Calculated properties

RPBE ΔSCF on r2SCAN+rVV10 geometries predicts that a surface Rh atom (bonded to 9 Rh, and to O of the adsorbate; 0.1 Å above the adsorbate-free surface's top heavy atom) beside intact adsorbed iPrOH on pristine Rh(111) (coverage 1.01 × 10¹⁴ cm⁻²) has a core-level Rh 3d5/2 binding energy (from the Fermi level, calibrated to one measured line) of 307.00 eV and a core-level Rh 3d5/2 binding-energy shift (relative to the substrate's own line) of -0.22 eV.